Simulation summary

According to scalar-relativistic r2SCAN, an isolated pair of neutral Al and Ru atoms (lowest electronic state found, classical scattering by the repulsive part of the potential, Ru striking Al at rest, by laboratory energy) (remark: not checked against measurements) has a S_n(E = 475 eV) of 566 eV Å², a S_n(E = 1424 eV) of 1030 eV Å², a S_n(E = 4746 eV) of 1690 eV Å² and a S_n(E = 14238 eV) of 2430 eV Å².

At the PBE0-D3(BJ) level, gaseous TaF4(NEtMe) shows a r_min(Ta–F), centre to ligand of 1.869 Å, a r_max(Ta–F), central atom to ligand of 1.888 Å, an interatomic distance between the central tantalum atom and the nitrogen atom of the ligand of 1.919 Å, a q_IAO of the central Ta of 2.08 e and a net Bader charge on the Ta center of 3.10 e.

At the HSE06 hybrid DFT level, O on the As site (OAs) in zincblende aluminium arsenide (F-43m, cubic) (charge +1, O relaxed off the site) shows a d(O–Al) for the 3 closest Al neighboring O or its starting site of 1.93 Å, a spring constant for stretching between oxygen and each of the 3 closest aluminum atoms adjacent to it or to its initial position of 3.1 eV/Å², an O–Al distance (4th nearest Al among the neighbors of O and of its original site) of 3.65 Å and a radial force constant for the 4th shortest O–Al contact (counting Al atoms neighbouring O or its unrelaxed site) of -0.5 eV/Å².

At the optB88-vdW//r2SCAN+rVV10 level, dicarbonyl(methylcyclopentadienyl)(nitrosyl)molybdenum adsorbed on OH-terminated amorphous Al2O3 (7.2 OH nm⁻²) (1.11 nm² cell) (remark: not checked against measurements; one patch of a glass that a learned potential made; the slab has a lower form) shows an adsorption energy for molecular (undissociated) adsorption, negative if favorable of -1.22 eV.

According to PBE0-D3(BJ), gaseous Ti(NMe2)3 has an interatomic distance between the central titanium atom and the nitrogen atom of the ligand of 1.912 Å, a q_IAO of the central Ti of 1.12 e and a net Bader charge on the Ti center of 1.73 e.

According to transition-state theory on optB88-vdW//r2SCAN+rVV10, the reaction [C4H9S]* + RuCp2 → C5H5* + [C4H9S]Ru(C5H5) (RuCp2 = bis(cyclopentadienyl)ruthenium) at a full inhibitor layer of butanethiol (bound by BuSH → C4H9S* + ½ H2; 5.7 per nm²), less one molecule per cell, on clean Ru(0001) surface (1.57 nm² cell, gas at 10 Pa) (remark: not checked against measurements; from a constrained structure, not a true saddle; includes a rearrangement of the surface; the final products' energy is unknown; the top may be a constrained point on the way into the layer; with estimated vibrations) has a log10(net TOF / s⁻¹) at 150 °C, without competing reactions of -23.3, a log10(net TOF / s⁻¹) at 250 °C, without competing reactions of -19.0 and a log10(net TOF / s⁻¹) at 350 °C, without competing reactions of -15.9.

According to r2SCAN+rVV10, the reaction SiH2I2(g) → SiH2I* + I* (dissociative adsorption) at two bonded surface atoms (bare Ge and bare Ge) on otherwise H-covered Ge(110) (1.36 nm² cell) (remark: this method missed its lab check on barriers) has an energy barrier measured from the adsorbed state of 0.14 eV, a relative energy of the transition state (zero = separated reactants) of -0.43 eV, a reverse barrier of 1.67 eV and an overall reaction barrier, maximum energy rise from any state to a subsequent state of 0.14 eV.

According to r2SCAN with HSE06 band edges, W on the Ga site (WGa) in wurtzite gallium mononitride (with the pure elements as reservoirs) (remark: not checked against measurements) has a defect formation energy at mid-gap of 2.14 eV and a defect charge state q (E_F at midgap) of 2 e.